{"compound": "InGaZnO4 in a low-density amorphous state at 5.24 g/cm³", "system": "In atom (bonded to 6 O at 2.13 to 2.35 Å), defect-free, melt-quenched sample 7", "method": "r2SCAN", "remark": "such values missed their lab check, which had only other elements; a learned potential made the glass", "quadrupole coupling constant C_Q of ¹¹⁵In [MHz]": -163, "EFG asymmetry parameter η": 0.77}